Hf6Co16Si7 (Fm-3m): calculated and measured properties

Lattice constant a
- calculated, PBE: 11.33 Å
- expt.: 11.404 Å (Th6Mn23 type (G phase))